Crystal & Space group & System & Method & Remark & Result \\
\hline
Pd2CuSn & P4/mmm & neutral Cu vacancy, 32-atom cell & DFT (PBEsol) & - & density of states within about 0.4 eV of the Fermi energy 0.464 states/eV per atom \\
Al3 As5 Ga2 & Cm & point defect V_{As}⁰ (site 1 of 5), simulation box of 30 atoms & HSE06 hybrid DFT & doubtful: the run may have ended in a false, metastable or unconverged electronic or spin state & calculated max. energy gap near EF 1.065 eV; calculated gap between the highest occupied and lowest unoccupied levels 0.000 eV; net spin magnetic moment per cell 0.000 Bohr magnetons; largest atomic spin magnetic moment 0.000 Bohr magnetons \\